Within DD-r2SCAN, a substitutional Ir impurity at the Zr site (IrZr) in baddeleyite (ZrO2) (total magnetic moment 1 μB for q = 0 and 0 μB for q = -1) is found to have a mass-weighted lattice relaxation ΔQ between the 0 and -1 charge states of 1.51 amu^½ Å and a maximum ionic displacement between the 0 and -1 charge states of 0.10 Å. A substitutional As impurity at the O site (AsO) in bixbyite In2O3 (total magnetic moment 1 μB for q = +2 and 0 μB for q = +1) was studied in HSE (remark: it has rearranged away from the named sites; one charge is never the lowest (negative U)), where its mass-weighted lattice relaxation ΔQ between the +2 and +1 charge states equals 2.63 amu^½ Å and its maximum ionic displacement between the +2 and +1 charge states equals 0.12 Å. Within HISS, the vacancy–P complex (VSi–PSi) in 4H-SiC (Si h site and Si k site, spin polarization 3 μB at q=0, 2 μB at q=-1, metastable atomic arrangement at q=-1) (remark: the spin is unsure) is found to have a mass-weighted lattice relaxation ΔQ between the 0 and -1 charge states of 0.86 amu^½ Å and a maximum ionic displacement between the 0 and -1 charge states of 0.10 Å. Be on Ga's site next to a vacancy of Ga in wurtzite GaN (P63mc) (net spin 2 μB at charge 0 and 3 μB at charge -1) was studied in HSE (remark: the same atoms are lower as another defect; may be a broken-symmetry spin state; the spin is unsure), where its mass-weighted lattice relaxation ΔQ between the 0 and -1 charge states equals 1.85 amu^½ Å and its maximum ionic displacement between the 0 and -1 charge states equals 0.19 Å. Within DD-r2SCAN, the vacancy–Si complex (VN–SiAl) in w-AlN (total magnetization (μB): 1 for q = +3, 0 for q = +2, metastable minimum for q = +3) (remark: one charge is never the lowest (negative U); the pair isn't bound at some charges) is found to have a mass-weighted lattice relaxation ΔQ between the +3 and +2 charge states of 2.73 amu^½ Å and a maximum ionic displacement between the +3 and +2 charge states of 0.39 Å. The O–H complex (O(i)–H(i)) in monoclinic Ga2O3 (total magnetic moment 1 μB for q = +2 and 0 μB for q = +1) was studied in r²SCAN (remark: the pair isn't bound at some charges), where its mass-weighted lattice relaxation ΔQ between the +2 and +1 charge states equals 3.00 amu^½ Å and its maximum ionic displacement between the +2 and +1 charge states equals 0.32 Å. Sn on Si's site next to interstitial N in diamond cubic Si (Fd-3m) (net spin 0 μB at charge +1 and 1 μB at charge 0) was studied in DD-r2SCAN, where its mass-weighted lattice relaxation ΔQ between the +1 and 0 charge states equals 1.52 amu^½ Å and its maximum ionic displacement between the +1 and 0 charge states equals 0.07 Å.